r2SCAN+rVV10 predicts that a (0 1 0)-oriented surface of monoclinic In2AlAsSe3 (space group Cm) has a surface energy σ of 0.5 J m⁻². r2SCAN gives a (2 1 1)-oriented surface of tetragonal palladium germanide (Pd3Ge) (space group I4/mcm) a surface energy σ of 1.4 J m⁻².